DFT results

Crystal; Space group; Case; Method; Remark; ³¹P isotropic hyperfine interaction a_iso [MHz]; ³¹P anisotropic hyperfine coupling constant b (A∥ = a + 2b) [MHz]
3C-gallium(III) phosphide; -; N replacing P neighboring a Ga monovacancy (N_P–V_Ga), charge -2, spin 1/2, about C1 symmetry, nucleus: P with 3 Ga at 2.33 to 2.37 Å, 3.44 Å from the atom with the most spin; r²SCAN on HSE06 geometries; the isotropic part lacks core polarization; 470; 88.2
cubic indium(III) phosphide; F-43m; N replacing P neighboring a P monovacancy (N_P–V_P), charge 0, spin 1/2, about C1 symmetry, nucleus: P with 4 In at 2.54 to 2.64 Å, 2.64 Å from the atom with the most spin, mean of 2 alike; r²SCAN on HSE06 geometries; "this charge is never the stable one; the isotropic part lacks core polarization"; 174; 20.0